Simulation summary

| Compound | Space group | Case | Method | Remark | Result |
|---|---|---|---|---|---|
| glassy Ta2O5 | - | interstitial nickel atom (Ni_i) | HSE06 | this method failed its lab check; a learned potential made the glass; the carrier often lies away from the defect | standard deviation of the thermodynamic transition level ε(+4/+3) with respect to the VBM, over sites 0.43 eV; standard deviation of the thermodynamic transition level ε(+4/+2) with respect to the VBM, over sites 0.17 eV |
| 9R perovskite barium metasilicate | - | substitutional praseodymium impurity at the barium site (PrBa), 6c site (0, 0, 0.21), most favorable growth conditions for this defect | r2SCAN with HSE06 band edges | further charges may be stable | defect formation energy with E_F halfway between the VBM and CBM -0.44 eV |
| La6MgAg | I4/mmm, tetragonal | - | r2SCAN | - | Mg-site V_zz -0.69 ×10²¹ V/m²; unsigned quadrupole coupling constant (QCC) of Mg 3.30 MHz; maximum magnesium nuclear quadrupole resonance (NQR) frequency 0.991 MHz; Ag-site V_zz -1.37 ×10²¹ V/m²; (V_xx − V_yy)/V_zz at the Ag site 0.00 |
| NiCr3(SO4)6 | R3 | at 300 K | r2SCAN+U | - | 4ph percentage of the scattering rate of heat-carrying modes 17; off-diagonal contribution to lattice thermal conductivity in percent 33 |
| Sr3GaN3 | P6_3/m, hexagonal | gallium self-interstitial (Ga_i), defect formation energy minimized over growth conditions | r2SCAN with HSE06 band edges | further charges may be stable | ΔE_f(q = +3) with the Fermi energy at the VBM 0.63 eV |
| RhSnIrO6 | P4_2nm, tetragonal | 193Ir Mössbauer spectrum | r2SCAN | - | ΔE_Q(Ir) -2.76 mm/s; Ir-site V_zz -16.0 ×10²¹ V/m²; (V_xx − V_yy)/V_zz at the Ir site 0.87 |
| Cs3Hg2F9 | P-3m1 | - | r2SCAN | - | Hg-site V_zz 7.16 ×10²¹ V/m²; (V_xx − V_yy)/V_zz at the Hg site 0.37; unsigned quadrupole coupling constant (QCC) of Hg 67.0 MHz; maximum mercury nuclear quadrupole resonance (NQR) frequency 34.2 MHz |
| Ba2AuZrS5 | Cmc2_1, orthorhombic | 197Au Mössbauer spectrum | r2SCAN+rVV10 | - | ΔE_Q(Au) -3.08 mm/s; Au-site V_zz -27.4 ×10²¹ V/m²; (V_xx − V_yy)/V_zz at the Au site 0.60 |
| Cu2MgSiSe3S | Cm | - | r2SCAN | - | √⟨u_a²⟩ of Cu at 298 K 0.132 angstrom; b-axis RMS displacement of Cu at 298 K 0.128 angstrom; root-mean-square displacement of copper along the c axis at 298 K 0.130 angstrom; √⟨u_a²⟩ of Mg at 298 K 0.112 angstrom; b-axis RMS displacement of Mg at 298 K 0.115 angstrom; root-mean-square displacement of magnesium along the c axis at 298 K 0.128 angstrom |
| Ba2HgPuS5 | Cc | - | r2SCAN+rVV10 | - | number of 5p electrons per barium atom in filled states 6.0; occupied Ba 5p band center relative to the valence band maximum -12.06 eV; number of 5d electrons per mercury atom in filled states 9.9; occupied Hg 5d band center relative to the valence band maximum -6.42 eV; number of 6d electrons per plutonium atom in filled states 2.4; number of 5f electrons per plutonium atom in filled states 5.0 |
| Sr5Ge2As | I4/mcm | - | r2SCAN | - | d_NN(Ge–Ge) 2.66 angstrom; NN Sr–Ge separation 3.25 angstrom; NN Sr–As separation 3.44 angstrom |
| thallium bismuth sulfide | R-3m, rhombohedral | substitutional tin impurity at the bismuth site (SnBi) | DD-RSH-CAM | - | (+1/-1) charge transition level above the VBM 0.52 eV; (+1/-1) charge transition level below the CBM 0.16 eV |
| amorphous Zr65N35 | - | - | r2SCAN | a learned potential made the glass | elastic modulus (E) 134.139 GPa |
| PbEuZr2O6 | Imm2 | - | r2SCAN+U | - | Curie point temperature 3.8 K; magnetic ordering temperature in the mean-field approximation 4.8 K; asymptotic Curie temperature 4.8 K; magnon energy bandwidth 0.48 meV; spin wave stiffness D 2.0 meV Å²; exchange stiffness constant 0.04 pJ/m |
| Ba2MnAlS5 | Cmc21 | - | r2SCAN+rVV10 | - | Néel transition temperature 31 K; magnetic ordering temperature in the mean-field approximation 83 K; asymptotic Curie temperature 72 K; maximum magnon velocity 1.3 km s⁻¹ |
| La6CuAl | I4/mmm, tetragonal | - | r2SCAN | - | unsigned quadrupole coupling constant (QCC) of Al 0.219 MHz; maximum aluminum nuclear quadrupole resonance (NQR) frequency 0.066 MHz |
| Ti3FeC | Cmcm, orthorhombic | - | r2SCAN+SOC | - | Fe orbital moment for magnetization along the c axis 0.042 μ_B; orbital contribution to the Fe magnetic moment with spins oriented along [1 −0.05 0] 0.044 μ_B |
| NbMnSi | Pnma, orthorhombic | - | r2SCAN+SOC | - | Nb orbital magnetic moment (spin quantization axis along b) -0.012 μ_B; Mn orbital magnetic moment (spin quantization axis along b) 0.033 μ_B; Nb orbital moment for magnetization along the a axis -0.010 μ_B; Mn orbital moment for magnetization along the a axis 0.032 μ_B |
| Ba3SrTa2O9 | P6_3/mmc, hexagonal | electron transport | HSE06+SOC | - | peak relaxation-time-normalized power factor at room temperature 16 ×10¹⁰ W/(m K² s); peak relaxation-time-normalized power factor at 600 K 28 ×10¹⁰ W/(m K² s); peak relaxation-time-normalized power factor at 900 K 35 ×10¹⁰ W/(m K² s) |
| Mn2Co4Sn2C | I4/mmm, tetragonal | - | r2SCAN+SOC | - | Mn orbital moment for magnetization along the c axis 0.018 μ_B; C orbital moment for magnetization along the c axis 0.006 μ_B; Mn orbital moment for magnetization along the a axis 0.014 μ_B |
| CsVOF3 | Pbam, orthorhombic | at T = 300 K | r2SCAN+U | - | intragranular κ_lat along the c axis (grain size 100 nm) 2.3 W m-1 K-1 |
| Cu3GeO2(PO4)2 | P2_1/m, monoclinic | at T = 600 K | r2SCAN | - | lattice thermal conductivity 1.6 W m-1 K-1; isotopically pure κ_ph 1.6 W m-1 K-1; lattice thermal conductivity at a grain size of 100 nm 1.5 W m-1 K-1; lattice thermal diffusivity α_L 0.51 mm²/s; mode-heat-capacity-weighted average anharmonic linewidth as a percentage of frequency 4.5 |
| monoclinic CaGe2O5 | - | substitutional manganese impurity at the germanium site (MnGe), 4e Wyckoff site, (x, y, z) = (0, 0.69, 0.25) | r2SCAN with HSE06 band edges | - | 0–0 transition energy for hole capture starting from charge state 0 2.33 eV; reorganisation energy λ for hole capture by a centre of charge 0 1.19 eV; average vibrational quantum for hole capture by a center of charge 0 68 meV; S (Huang–Rhys, lower bound) for h⁺ capture at q = 0 17.5; classical barrier height E_b for nonradiative h⁺ capture at q = 0 0.28 eV; PL band maximum ħω_max for radiative capture of a VBM hole in charge state 0 1.14 eV |
| Mn3Zn2Ga2 | C2/m, monoclinic | - | r2SCAN+SOC | - | orbital contribution to the Ga magnetic moment with spins oriented along [−0.45 0 1] -0.003 μ_B; orbital moment μ_L of Ga with magnetisation parallel to [203] -0.002 μ_B |